Simulation summary

α-cristobalite SiO$_{2}$(101) slab with single (Q3) silanols at a coverage of 4.9 nm⁻², C atom (in C8H19HfN2O2; bonded to 2 O and C) of the adsorbed product of the step O-Hf(NEtMe)3* + AcOH → O-Hf(NEtMe)2(OAc)* + HNEtMe (earlier: Hf(NEtMe)4 binds at O-H and loses NEtMe as HNEtMe), at a coverage of 0.61/nm²
functional: r2SCAN+rVV10
remark: the product may have lower forms
length of the shortest carbon–oxygen bond: 1.26 Å
largest bond length d(C–O): 1.29 Å
C–C bond length: 1.49 Å
perpendicular height above the outermost heavy atom of the adsorbate-free substrate: 2.2 Å

monoclinic ZrO2 (P21/c), C on O's site next to Nb on Zr's site, charge -2, spin 1/2, on the O site with 4 Zr at a mean 2.21 Å, about C1 symmetry, nucleus: O with 2 Zr at 2.05 to 2.12 Å and 1 Nb at 2.10 Å, 2.1 Å from the atom with the most spin
functional: r2SCAN on HSE06 geometries
remark: in a test radical the isotropic part was over 25% off the all-electron value
¹⁷O Fermi contact term: 0.25 MHz
anisotropic ¹⁷O hyperfine coupling constant b (A∥ = a + 2b): -1.83 MHz

hydroxylated monoclinic HfO2(-111), with 2.3 terminal OH and 2.3 bridging OH per nm², band of the bend of CH bonded to two C and Hf (mixed with the C-C stretch of CH bonded to two C and Hf; the 4th highest in wavenumber of 6 such; 4 modes per cell) at the reacting site after the step O-H* + HfCp2Cl2 → O-Hf(C5H5)2Cl* + HCl, 1.3 nm² cell
functional: GGA-PBEsol
remark: not checked against measurements; the product may have lower forms
IR band intensity per simulation cell (electric field along the surface normal): 12 km/mol

3C-gallium(III) phosphide, Cd$_{Ga}$-H$_{i}$, charge 0, atom: P with 3 Ga at 2.33 to 2.34 Å and 1 Cd at 2.44 Å, 2.4 Å from the defect
functional: r²SCAN
P Bader charge q (ground state): -0.81 e
P Bader charge variation ΔQ with respect to the perfect lattice: -0.01 e